| crystal | space group | case | experimental value | functional | remark | electron effective mass [m_e] |
|---|---|---|---|---|---|---|
| ordered Cs0.5K0.5GeBr3 | Pm | cell parameters taken from CsRbGe2Br6 | - | r2SCAN | - | 0.62 |
| ordered Ga0.5Al0.5As0.5Sb0.5 | R3m | - | - | r2SCAN | - | 0.10 |
| ordered Sc1.5Al1.5YN4 | Cm | -2.4% (010) biaxial strain | - | r2SCAN | - | 0.42 |
| KScZr2O6 | P4/mmm | - | - | r2SCAN | doubtful | 0.94 |
| ScCu2InO4 | P-3m1 | - | - | PBE | - | 0.49 |
| cubic cesium germanium iodide | Pm-3m | - | - | r2SCAN | - | 0.10 |
| ordered Ga0.5Al0.5N | P3m1 | -2% (0001) biaxial strain | - | GLLB-SC | - | 0.26 |
| Mg3Al2N4 | C2/c | under biaxial strain of +3% in the (100) plane, other dimensions fixed | - | LDA | - | 0.24 |
| KCuTiN2 | P-4m2 | +1% (001) biaxial strain | - | LDA | - | 0.48 |
| cubic perovskite potassium tantalate | - | -3.6% (001) biaxial strain | unstrained KTaO3 (perovskite, Pm-3m): electron mass = 0.8 m_e (density-of-states, Seebeck coefficient) | SCAN | - | 0.40 |
| ordered Ge0.3Si0.7 | Cm | +1% (100) biaxial strain | - | GFN1-xTB (tight binding) | doubtful | 0.33 |
| ordered Ge0.25Si0.75O2 | P2/m | - | - | PW91 | - | 0.44 |